rhombohedral Sr$_2$Bi$_2$ZnTi$_3$O$_{12}$ (space group R3, No. 146); a switching path (energies and Berry phases in r2SCAN); ideal switching field: 11.1 MV/cm
CdZnO2 (space group Pmc21); a switching path (energies and Berry phases in r2SCAN); ideal switching field: 7.6 MV/cm
trigonal LiMnF$_3$ (space group P3c1, No. 158); a switching path (energies and Berry phases in r2SCAN+U); ideal switching field: 85.6 MV/cm
CuInSn2S4 (space group P21); a switching path (energies and Berry phases in r2SCAN+rVV10); ideal switching field: 12.9 MV/cm
K4CuIn5Se10 (space group Cc); a switching path (energies and Berry phases in r2SCAN); ideal switching field: 25.6 MV/cm
LiMoO2 (space group R-3m); a symmetry test for polarity (on r2SCAN+U's structure); ideal switching field: 0 MV/cm
monoclinic Ge$_5$P$_{12}$Se$_5$ (space group P2$_1$/m, No. 11); a symmetry test for polarity (on r2SCAN+rVV10's structure); ideal switching field: 0 MV/cm
tetragonal SrTi$_2$SnO$_6$ (space group I4mm, No. 107); a switching path (energies and Berry phases in r2SCAN); ideal switching field: 8.2 MV/cm
monoclinic K$_3$Bi$_3$Ti$_4$V$_2$O$_{18}$ (space group P2, No. 3); a switching path (energies and Berry phases in r2SCAN); ideal switching field: 15.2 MV/cm